Calculated properties

Task: estimate the rev-vdW-DF2 result for the Sb_5 cluster on α-cristobalite SiO$_{2}$(101) (2.4 OSiMe3/nm², 2.4 OH/nm²) (most favorable adsorption geometry found, cluster unreacted with the surface) (remark: the same calculation in r2SCAN+rVV10 missed its lab check; an atom lies within the surface).
Answer: per-atom atomisation energy of the adsorbed cluster into gas-phase atoms, leaving the clean slab 2.38 eV and ΔE of fission into supported clusters of size 3 and 2 2.22 eV

Q: What does LAK on r2SCAN geometries give for an H atom (of a hydroxyl; nearest O at 0.972 and 2.59 Å; its O has Zn at 2.11 Å (which has 4 O), In at 2.35 Å (6 O), In at 2.44 Å (6 O)) at interstitial H (charge +1; as a hydroxyl; nearest metals Zn at 2.4 Å, In at 2.8 Å, In at 2.8 Å, In at 2.9 Å and In at 3.2 Å) in a-In-Zn-O (cation ratio In:Zn = 2:1) (remark: such values missed their lab check, which had only other elements; a learned potential made the glass)?
A: The ²H quadrupolar coupling constant (C_Q) is 0.288 MHz and the electric field gradient asymmetry parameter is 0.02.

Q: What does HSE06 hybrid DFT give for a Ce$_{La}$ center in hexagonal La$_{2}$O$_{3}$ [P$\bar{3}$m1] (remark: less sure for a partly filled d or f shell; r2SCAN misplaces the host's 4f levels; the host's gap may be too narrow; not checked against measurements)?
A: The (-1/0) acceptor level below the conduction band is 0.18 eV.

Task: estimate the r2SCAN+rVV10 result for MgCp2 adsorbed on bare β-Ga2O3(010) (intact molecule, surface coverage 0.73 nm^-2) (remark: partly dissociated, with a bond stretched by over 18%; the surface is metastable, as it has a lower form; a bond of the surface opens).
Answer: change in vacuum level on adsorption -0.86 eV

Task: estimate the binary-encounter-Bethe (BEB) theory on G0W0 levels//ωB97X-D3(BJ) result for gaseous OsBr4 (name: osmium tetrabromide) (remark: not checked against measurements; a ground state's spin is unsure).
Answer: 70 eV total electron ionisation (EI) cross-section 23.2 Å², 100 eV total electron ionisation (EI) cross-section 21.8 Å², 200 eV total electron ionisation (EI) cross-section 16.4 Å², 500 eV total electron ionisation (EI) cross-section 9.30 Å² and 1000 eV total electron ionisation (EI) cross-section 5.55 Å²

Task: estimate the HISS result for a Re$_{Ti}$ center in rutile O$_{2}$Ti [P4$_{2}$/mnm] (M$_{tot}$ = 3 μ_B at q = 0, M$_{tot}$ = 4 μ_B at q = -1) (remark: the spin is unsure; depends on the cell's size; such values missed their lab check).
Answer: Franck–Condon shift d$_{FC}$ in charge state 0, from the geometry of charge state -1 1.09 eV, electron–phonon coupling strength (Huang–Rhys factor) in charge state 0, from the geometry of charge state -1 16, energy of the effective phonon mode at charge 0, 1D configuration coordinate for the 0/-1 transition 64 meV and energy of the effective phonon mode at charge -1, 1D configuration coordinate for the 0/-1 transition 60 meV

Task: estimate the HSE06 hybrid DFT result for a Co$_{Sn}$ center in tetragonal rutile O$_{2}$Sn (charge -1, spin 2, about D2h symmetry, nucleus: O with 1 Co at 2.01 Å and 2 Sn at 2.05 Å, 2.01 Å from the atom with the most spin, mean of 2 alike).
Answer: ¹⁷O A-tensor eigenvalue of smallest magnitude -13.6 MHz, ¹⁷O principal hyperfine coupling constant (middle by magnitude) -16.4 MHz, ¹⁷O A-tensor eigenvalue of largest magnitude -25.0 MHz and core-polarization contribution to the ¹⁷O isotropic hyperfine coupling constant 3.99 MHz

Q: What does PBEsol on rescaled r2SCAN geometries give for the Ti-O pair (Ti on Nb's site and interstitial O) in Nb [Im-3m] (108-site supercell) (remark: not checked against measurements; only an order of magnitude, with no vibrational entropy)?
A: The log10 of the equilibrium association constant K = [XY]/([X][Y]) in dilute solution at 100 °C (pair and free-solute concentrations per host atom) is 7.6 and the log10 of the equilibrium association constant K = [XY]/([X][Y]) in dilute solution at 400 °C (pair and free-solute concentrations per host atom) is 4.4.

Q: What does r2SCAN + one-dimensional multiphonon theory with HSE06 coupling give for P on O's site in wurtzite ZnO [P63mc] (net spin 1 μB at charge +6 and 0 μB at charge +5) (remark: it has rearranged away from the named sites; the same atoms are lower as another defect; an unsure charge correction; one vibration describes it poorly; one charge would lose its carrier to a band; other routes probably dominate; such values missed their lab check badly, and real capture can be far faster)?
A: The electron capture cross-section σ$_{n}$ at 300 K via direct multiphonon emission, defect charge q = +6 before capture is 5.7e-20 cm².

Q: What does rev-vdW-DF2 give for Mg on B's site beside a vacancy of N in free-standing monolayer h-BN (remark: depends on the cell's size; not checked against measurements)?
A: The formation energy when neutral (from hcp Mg, α-B and N2 gas) is 7.70 eV.

Q: What does DD-r2SCAN give for the V$_{O}$-Hf$_{Al}$ complex in alpha-Al$_{2}$O$_{3}$ [R$\bar{3}$c] (lowest-energy configuration for each charge state) (remark: not checked against measurements)?
A: The relaxation volume ΔV$_{rel}$ of the 0 charge state is 7.6 Å^3.

Q: What does optB88-vdW//rev-vdW-DF2 give for BH$_{3}$* decomposition to BH$_{2}$* and H* on the (110) face of molybdenum carrying 2.3 acetylacetonate groups per square nanometer (1.75 nm² cell, acac: acetylacetonate) (remark: not checked against measurements; the layer rearranges into a higher form than its reference, and a lower one may exist; the layer has a lower arrangement that the search missed)?
A: The reaction energy with each species adsorbed separately is 0.19 eV.

Q: What does r2SCAN-D4/SMD//B3LYP-D4 with no outer waters give for the reaction [TiO(OH)$_{4}$]²⁻ + C$_{6}$H$_{6}$O ⇌ [TiO(C$_{6}$H$_{5}$O)(OH)$_{3}$]²⁻ + H$_{2}$O in aqueous solution (ligand, in any protonation state: phenolate) (remark: not checked against measurements, and ωB97M-V/SMD's mean absolute error on binding constants is 9.3 log units)?
A: The log10(K$_{eq}$) at T = 25 °C is 3.3.

Q: What does r2SCAN meta-GGA give for the V$_{O}$-Sr$_{Hf}$ complex in monoclinic HfO$_{2}$ (at the O site with 3 Hf neighbors (average distance 2.08 Å), spin moment 0 μB in the 0 charge state and 1 μB in the -1 charge state) (remark: the host also self-traps holes; such values missed their lab check)?
A: The 0 K emission peak width (FWHM) for capture of a VBM hole by the -1 charge state is 0.51 eV.

Task: estimate the TASK on r2SCAN geometries result for Ge (Fd-3m) with Ti on 0.781% of the Ge sites (3.4×10²⁰ cm⁻³) (periodic array of neutral dopants, at the undoped r2SCAN lattice, no spin-orbit coupling, conduction band edge taken at L) (remark: not checked against measurements).
Answer: folding-corrected conduction band slope dE/dk relative to the undoped band's, at the energy one electron per dopant would fill up to 0.69, spectral weight of the unfolded conduction band at the level corresponding to one electron per dopant 86 %, Ti-projected weight of the conduction band at the E$_{F}$ expected for one electron per dopant 14 % and projection of the pristine host conduction band onto the atom the dopant replaces, at the Fermi energy assuming one electron per dopant 0.8 %

Q: What does RPBE ΔSCF on r2SCAN+rVV10 geometries give for a W atom (in Cl3W; bonded to 3 Cl, and to 4 Cu of the surface) of the adsorbed product of the step WCl4* → WCl3* + Cl* (earlier: WCl5 dissociates at its bond to Cl) on bare Cu(111) slab (areal coverage of 1.14 per square nanometer) (remark: not checked against measurements; the product may have lower forms; about the mean of a spin-split line; less sure for a transition metal in a compound)?
A: The XPS chemical shift of W 4f7/2 vs. W bonded to 6 F in WF$_{6}$(g) (adsorbate-free surface work function added) is -8.49 eV.

Task: estimate the r2SCAN with semicore states result for an O atom (bonded to 1 In and 3 Ga at 1.86 to 2.55 Å) in amorphous indium gallium zinc oxide with an atomic ratio of In:Ga:Zn = 1:4:1 (quenched structure 5, no defects) (remark: such values missed their lab check; a learned potential made the glass).
Answer: nuclear quadrupole coupling constant C_Q of ¹⁷O 3.86 MHz

Task: estimate the PBEsol on r2SCAN geometries result for an Ni atom inserted into amorphous ZrSiO$_{4}$ (defect charge +3, E$_{F}$ at mid-gap, mean over cells (lowest-energy site in each)) (remark: not checked against measurements; a learned potential made the glass; charge or spin leaves the guest in some cells; an electronic state is unsure; this method may prefer other sites).
Answer: solution energy referenced to bulk Ni 3.28 eV and solution energy relative to a free Ni atom -2.18 eV

Task: estimate the ωB97X-D3(BJ) result for the first-order saddle point on the gas-phase protolysis pathway from Sn(CH$_{3}$)$_{3}$Cl + HCl to Sn(CH$_{3}$)$_{2}$Cl$_{2}$ + CH$_{4}$ (singlet PES).
Answer: incipient H–C bond distance 1.39 Å and Mayer bond index for the forming H-C bond 0.39

Task: estimate the r2SCAN meta-GGA result for a Co$_{i}$ center in C-type O$_{3}$Y$_{2}$.
Answer: Bader charge on Co for defect charge state q = +4 1.51 e, Bader charge on Co for defect charge state q = +3 1.27 e, Bader charge on Co for defect charge state q = +2 1.13 e, Bader charge on Co for defect charge state q = +1 0.67 e, Bader charge on Co for defect charge state q = -1 -0.29 e and Bader charge on Co for defect charge state q = -2 -0.65 e

Q: What does DFT-LDA give for a parallel bilayer of Bi2SeTe2 in AbCaB AbCaB stacking (atomic planes listed from the bottom, A/B/C for anions and a/b/c for cations) (remark: not checked against measurements)?
A: The valence band edge E$_{v}$ relative to the vacuum above the top surface is -5.300 eV and the conduction-band minimum (CBM) measured from the upper-surface vacuum level is -4.785 eV.

Q: What does HSE06 on r2SCAN geometries give for a Ga atom (with a share of the trapped electrons; neighbours O at 1.87, 1.90 and 1.93 Å; nearest metal Ga at 2.71 Å; 1.58 Å from the defect) at an O vacancy (charge 0; the missing O was bonded to 2 Ga and 1 Zn; nearest metals Ga at 1.2 Å, Ga at 1.6 Å, Zn at 2.1 Å, Zn at 2.8 Å and Ga at 3.2 Å) in a-Ga-Zn-O (cation ratio Ga:Zn = 1:1) (remark: such values missed their lab check; a learned potential made the glass)?
A: The NQCC C_Q for Ga-71 is -13.4 MHz and the electric field gradient asymmetry parameter is 0.86.

Task: estimate the harmonic transition-state theory on optB88-vdW//rev-vdW-DF2 result for the reaction Rh(CH2CHCHCH2)(Cp)* → Rh(Cp)* + CH2CHCHCH2* on Rh(211) precovered with 11.2 H per nm² (1.78 nm² cell) (remark: the same calculation in rev-vdW-DF2 missed its lab check on clean surfaces' barriers; may be too fast, as any rise to the separated fragments isn't counted).
Answer: log₁₀ of the forward rate constant k$_{f}$ (s⁻¹) at 200 °C 13.0, log₁₀ of the forward rate constant k$_{f}$ (s⁻¹) at 300 °C 13.1, log₁₀ of the forward rate constant k$_{f}$ (s⁻¹) at 400 °C 13.1 and log10(s$_{r}$) at 300 °C, with s$_{r}$ the reactive sticking coefficient without blocking by the layer 0.0

Task: estimate the B2GP-PLYP-D3(BJ)//ωB97X-D3(BJ) result for the gas-phase ion-pair formation e⁻ + Ti(NMe2)3(SMe) → Ti(NMe2)3⁺ + SMe⁻ + e⁻ (remark: not checked against measurements).
Answer: thermodynamic threshold energy at 0 K 7.23 eV

Q: What does r2SCAN meta-GGA give for an O atom (neighbours Zn at 2.15 Å (which has 4 O), In at 2.15 Å (6 O), In at 2.17 Å (5 O), In at 2.31 Å (3 O), Zn at 2.39 Å (5 O); 4.4 Å from the defect) at an O vacancy holding one H (charge 0; as H on metal; the missing O was bonded to 1 In, 1 Ga and 1 Zn; nearest metals Ga at 2.0 Å, In at 2.1 Å, Zn at 2.5 Å, Zn at 3.3 Å and Zn at 3.7 Å) in amorphous In-Ga-Zn oxide (In:Ga:Zn = 5:1:6) (remark: not checked against measurements; a learned potential made the glass; it may ionize in a larger cell; this form is never the stable one in HSE06)?
A: The isotropic hyperfine interaction constant of the ¹⁷O nucleus is -46.5 MHz, the principal ¹⁷O HFCC (smallest in magnitude) is -35.2 MHz, the principal ¹⁷O hyperfine coupling constant of intermediate magnitude is -35.3 MHz and the ¹⁷O hyperfine tensor eigenvalue of greatest magnitude is -69.2 MHz.

Task: estimate the r2SCAN meta-GGA result for the N$_{i}$-Mn$_{Ga}$ complex in GaN (charge -1, Cs symmetry, atom: the defect's N, with 1 N, 2 Ga and 1 Mn as neighbours).
Answer: highest local vibrational mode (LVM) frequency with only this atom allowed to move 896 cm-1, ν̃_E (intermediate-stiffness axis, all other atoms fixed) 539 cm-1 and ν̃_E (softest axis, all other atoms fixed) 476 cm-1

Task: estimate the BEEF-vdW + harmonic transition-state theory on rescaled rev-vdW-DF2 geometries and vibrations result for inward hopping of F atoms at the NiSi(111) surface with Ni/Si termination (cell convention b < a < c, the least tightly bound atom in a 5.2 F/nm² overlayer (4 per cell), the others kept adsorbed, most stable site on the surface → most stable site with depth d ≤ 2.15 Å) (remark: not checked against measurements; a whole plane shifted sideways, so it may depend on the slab's size; the saddle leads to a state with another adatom moved).
Answer: log10 of the rate coefficient in 1/s at 200 °C -32.1, log10 of the rate coefficient in 1/s at 300 °C -24.3 and log10 of the rate coefficient in 1/s at 400 °C -18.9

Task: estimate the HSE06 hybrid DFT result for the B$_{C}$-B$_{C}$ complex in beta-CSi (3C polytype, charge +1, spin 1/2, about Cs symmetry, nucleus: Si with 3 C at 1.88 to 1.89 Å and 1 B at 1.94 Å, 1.94 Å from the atom with the most spin, mean of 2 alike) (remark: probably depends on the cell's size; the isotropic part lacks core polarization).
Answer: smallest-magnitude principal value of the ²⁹Si hyperfine tensor 8.99 MHz, median-magnitude eigenvalue of A(²⁹Si) 9.91 MHz and largest-magnitude principal component of A(²⁹Si) 10.1 MHz

Task: estimate the harmonic transition-state theory on rev-vdW-DF2 result for the reaction SiH2Cl2* → SiHCl2* + H* on Ru/Si-terminated CsCl-type RuSi(110) precovered with 14.4 Si per nm² (0.97 nm² cell) (remark: this method missed its lab check on clean surfaces' barriers; the surface itself rearranges).
Answer: log10 of the backward rate constant in site⁻¹ s⁻¹ at 300 °C and unit coverages 3.0

Task: estimate the r2SCAN+rVV10 result for the reaction PH2* → PH* + H* (decomposition of an adsorbed fragment; the group's H moves to a surface As atom that is three or more bonds from its site) at two bonded surface atoms (In-PH2 and As-H) on otherwise clean InAs(110) surface (1.57 nm² surface cell) (remark: the surface rearranged as it relaxed).
Answer: zero-point correction to the activation barrier -0.06 eV

Task: estimate the HSE06 hybrid DFT result for V_Ga close to the coherent Al$_{0.5}$Ga$_{0.5}$N/GaN(0001) heterointerface, Al$_{0.5}$Ga$_{0.5}$N strained to GaN (6.2 Å deep in GaN from interface 1, the Ga-polar (0001) face of GaN in contact with Al$_{0.5}$Ga$_{0.5}$N, 4-fold N coordinated) (remark: one site in one model; a broken-symmetry spin state; this method missed its lab check).
Answer: effective U for charge state 0 0.69 eV

Q: What does harmonic transition-state theory on RPBE//rev-vdW-DF2 give for the step Al(C$_{2}$H$_{5}$)$_{3}$* + CuCl* → Al(C$_{2}$H$_{5}$)$_{3}$Cl* + Cu* on θ-CuAl$_{2}$(101) terminated by Al/Cu (remark: the path's real top is probably higher; only an estimate, as no saddle converged)?
A: The log₁₀(k$_{1}$/s⁻¹), forward step, per site with θ = 1 for each adsorbed reactant, T = 200 °C is 2.4, the log₁₀(k$_{1}$/s⁻¹), forward step, per site with θ = 1 for each adsorbed reactant, T = 300 °C is 4.1, the log₁₀(k$_{1}$/s⁻¹), forward step, per site with θ = 1 for each adsorbed reactant, T = 400 °C is 5.3 and the log10 of the backward rate constant in site⁻¹ s⁻¹ at 300 °C and unit coverages is 3.5.